Calculated properties

amorphous In-Zn oxide (In:Zn = 1:1), O atom (bonded to 3 In and 1 Zn; 2.08 Å from the defect) at interstitial H (charge -1; as a hydroxyl; nearest metals Zn at 2.7 Å, In at 2.7 Å, In at 2.8 Å, Zn at 2.8 Å and In at 3.0 Å)
functional: r2SCAN
remark: not checked against measurements; a learned potential made the glass; it may ionize in a larger cell; metals trap two of the electrons, and in HSE06 such forms are almost never as stable as charge +1; includes a lasting rearrangement of the glass; without the cell's charged background, about 0.2 eV higher per unit of positive charge; with the core hole its sign may differ
initial-state contribution to the O 1s binding energy shift from the average over O atoms in the defect-free film: 0.47 eV
O 1s binding energy shift in the initial-state approximation, relative to the same atom without the defect: 0.31 eV

Si on W's site in free-standing monolayer 2H-WSe2
functional: HSE06
remark: such sites, shapes and spins missed their lab check
dNN(Si–Se), q = -1: 2.36 angstrom
Bader charge of the Si atom in charge state -1: 1.75 e
total magnetic moment (spin only) in charge state -2: 0.0 μ_B
dNN(Si–Se), q = -2: 2.45 angstrom
Bader charge of the Si atom in charge state -2: 1.80 e

OH-covered Si-terminated PtSi(011) (cell axes b < a < c), 1.58 nm² cell
functional: RPBE//rev-vdW-DF2
remark: not checked against measurements; the surface itself rearranges; at best metastable in rev-vdW-DF2; may be far too high, as forms that rebuild the surface were set aside
mean formation energy per adsorbate at 12.7 per nm², against H₂O(g) and H₂(g): -0.42 eV

Ga,Sc-codoped polar orthorhombic (Pca2_1) Hf₀.₅Zr₀.₅O₂ with Ga on 6.25% and Sc on 6.25% of the cation sites and compensating vacancies on 3.12% of the O sites, stress-free, one quasi-random Hf14Zr14Ga2Sc2O62 cell, single domain, axis 1 the long one and 3 along the polarization as counted from fluorite
functional: r2SCAN+rVV10
remark: not checked against measurements; a more distorted form of the stress-free polar phase is lower
piezoelectric constant e33: -1.74 C/m2
piezoelectric constant e31: -2.03 C/m2
piezoelectric constant e32: -1.73 C/m2
piezoelectric constant e15: -0.23 C/m2
piezoelectric constant e24: 0.50 C/m2

elementary step *Al(CH₃CH(CH₂)CH₃)(acac) → *Al(CH₃CH(CH₂)CH₃) + *acac on the Al/Rh termination of RhAl(110), acac: acetylacetonate
functional: rev-vdW-DF2
remark: this method missed its lab check; no saddle was found on the path
E_max(proposed path) − E(adsorbed reactant): 1.27 eV

amorphous In-Ga mixed oxide with a molar In-to-Ga ratio of 1:2, O atom (bonded to 3 In and 1 Ga; 3.43 Å from the defect) at an O vacancy (charge 0; the missing O was bonded to 2 In and 1 Ga; nearest metals Ga at 1.6 Å, In at 1.9 Å, In at 2.4 Å, Ga at 3.0 Å and Ga at 3.4 Å)
functional: LAK on r2SCAN geometries
remark: such values missed their lab check; a learned potential made the glass; the sign means little, as η is near 1
¹⁷O QCC (C_Q): 2.18 MHz

Ca-Hf co-doped wurtzite Al₀.₆₇Sc₀.₃₃N with 2.08% Ca and 2.08% Hf on the cation sites, stress-free, one quasi-random Al30Sc16HfCaN48 cell, lowest unconstrained path found for polarization reversal in 48 formula units
functional: r2SCAN+rVV10
volume per cation site at the transition state: 22.26 Å3
c/a at the transition state: 1.253
calculated E_gap (at the transition state): 1.9 eV

interstitial H in amorphous InGaZnO4 (cooled at 270 K/ps), 168-atom sample no. 6, Fermi level at the conduction band minimum, against ½H2
functional: HSE06
remark: a learned potential made the glass; not checked against measurements
ΔEf of the most stable configuration among the sites, q = +1: -1.21 eV
formation energy at the most stable site in charge state -1 (hydride only at charge -1): 0.73 eV

AlN(101̄0) with coadsorbed NH₂ and H, one on each first-layer Al and N atom, respectively, C atom (in C2H7AlN; bonded to 2 H, C and Al) of the adsorbed product of the step N-AlEt2* + NH3 → N-AlEt(NH2)* + C2H6 (earlier: AlEt3 monomer binds at N-H and loses Et as C2H6), coverage 1.08 per nm²
functional: PBEsol ΔSCF on r2SCAN+rVV10 geometries
remark: its lab check passed, but had no case like this; the product may have lower forms
binding energy Eb of the carbon 1s level with respect to the vacuum level of the surface without adsorbates (calibrated to one measured line): 287.92 eV

bare RuAl(110), Si atom (bonded to 4 Cl) of intact adsorbed SiCl4, coverage 1.00 per nm²
functional: r2SCAN on r2SCAN+rVV10 geometries
remark: at best metastable, as a reacted form is lower
Si Bader charge (ground state): 2.87 e
Q_Bader of Si (final state, incl. core-hole charge): 1.92 e
adsorbate Bader electron gain in the core-hole state (overstates charge transfer): 0.90

Si dangling bond with two N and one O back bonds near the Si(001)/Si₂N₂O interface, 3.4 Å into the amorphous Si2N2O from interface 2, total charge 0, reaction: Si-H + HF → Si-F + H2
functional: HISS
remark: one path at one site in one model; the reactants have a lower arrangement; not checked against measurements
forward barrier height: 1.64 eV
ΔE_rxn: -0.80 eV

wurtzite zinc monoxide, (Cu_Zn + Hᵢ) complex, charge 0, atom: Zn with 4 O at 1.96 to 1.99 Å and 1 Cu at 2.67 Å, 2.7 Å from the defect
functional: r2SCAN
net Bader charge on Zn in the ground state: 1.26 e
Zn Bader charge variation ΔQ with respect to the perfect lattice: -0.01 e

gaseous GeH2(OMe)2⁺, doublet, cation of: dimethoxygermane
functional: ωB97X-D3(BJ)
Ge–H distance (center to ligand): 1.518 angstrom
min. Ge-O distance (centre to ligand): 1.721 angstrom
maximum Ge–O distance (central atom to ligand): 1.984 angstrom
bond angle ∠(H–Ge–H): 124 °
smallest hydrogen–germanium–oxygen angle: 96 °
maximum H-Ge-O angle: 116 °

(101) surface of α-cristobalite SiO₂ with 4.9 NH₂ groups per nm², band of the antisymmetric Si-C stretch of CH3 bonded to Si (mixed with the rock of CH3 bonded to Si; symmetric Si-N stretch of NH bonded to two Si; the higher in wavenumber of 2 such; one mode per cell) at the reacting site after the step N-H* + SiMe3(NMe2) → N-SiMe3* + HNMe2, 1.6 nm² cell
functional: rev-vdW-DF2
remark: not checked against measurements; one of several forms of this termination; the product may have lower forms
infrared band strength per cell for out-of-plane polarisation: 0.0 km/mol

the reaction P2* → 2 P* on Si-terminated Mo3Si(110)
functional: harmonic transition-state theory on RPBE//rev-vdW-DF2
log10 of the reverse reaction rate per site in s⁻¹ at unit coverages and 300 °C: 7.7

Al₂Ca (space group No. 227), Clᵢ
functional: PBEsol
remark: not checked against measurements
formation energy above that of the most favorable Cl site, at the Al-rich extreme where the formation energy of a native defect falls to zero: 1.08 eV
formation energy above that of the most favorable Cl site, at the Ca-rich extreme where the formation energy of a native defect falls to zero: 1.53 eV
formation energy relative to the most stable Cl site, at the midpoint of the chemical potential range: 1.02 eV